Computed values

When gaseous RhF(CO)2⁺ (cation of: dicarbonylfluororhodium) is calculated with ωB97M-V//ωB97X-D3(BJ), the spin multiplicity of the ground state is 2. When the band of the bend of OH bonded to two Hf (the lower in wavenumber of 2 such; 2 modes per cell) at the reacting site before the step O-H* + WF6 → O-WF5* + HF on hydroxyl-terminated monoclinic HfO2(-111) with 2.3 terminal and 2.3 bridged OH per nm² (simulation cell of 1.3 nm²) is calculated with rev-vdW-DF2 (remark: not checked against measurements), the integrated IR absorption intensity per cell, polarised along the surface normal is 49 km/mol.